DFT results

Within optB88-vdW, neutral antisite bismuth on the germanium sublattice in BiGe2Te3Y6 (space group C2/m, monoclinic) (36-atom cell) is found to have a density of states N(E) averaged over approximately EF ± 0.4 eV of 0.277 states/eV per atom.
Au8Ga2Mg (space group P-1, triclinic) was studied in DFT (PBEsol) (remark: doubtful), where its density of states N(E) averaged over approximately EF ± 0.4 eV equals 0.249 states/eV per atom.
A neutral iron vacancy (next to 6 Co and 6 Ni) in Co4Fe3Ni5 (space group P-4m2, tetragonal) (48-atom cell) was studied in DFT (PBEsol), where its density of states N(E) averaged over approximately EF ± 0.4 eV equals 0.971 states/eV per atom, its spin polarisation in the vicinity of the Fermi level equals -44.13 %, its total spin moment ms of the cell equals 67.06 μ_B and its largest on-site spin moment equals 2.732 μ_B.
Within PBEsol+U, CoSnO3 (space group R-3) (remark: doubtful: the run may have ended in a false, metastable or unconverged electronic or spin state) is found to have a density of states N(E) averaged over approximately EF ± 0.4 eV of 0.518 states/eV per atom and a spin polarisation in the vicinity of the Fermi level of -99.69 %.
Within DFT (PBEsol), aluminum on the chromium site in CaCrLa2O6 (space group R-3, rhombohedral) (1 in 4) is found to have a density of states N(E) averaged over approximately EF ± 0.4 eV of 0.292 states/eV per atom, a spin polarisation in the vicinity of the Fermi level of 100 %, a total spin moment ms of the cell of 5 μ_B and a largest on-site spin moment of 1.435 μ_B.
Within MS-PBEl, lutetium on the barium site in Ba2IrO4 (space group I4/mmm, tetragonal) (1 in 10) is found to have a density of states N(E) averaged over approximately EF ± 0.4 eV of 0.429 states/eV per atom.
Cd substituting for Ag in Ba4Ag2Ga (space group R-3m) (1 in 8) was studied in r2SCAN+SOC, where its density of states N(E) averaged over approximately EF ± 0.4 eV equals 0.748 states/eV per atom.
Niobium on the molybdenum site in MoSb4V (space group Cm, monoclinic) (1 in 6) was studied in HSE06 hybrid DFT, where its density of states N(E) averaged over approximately EF ± 0.4 eV equals 0.298 states/eV per atom.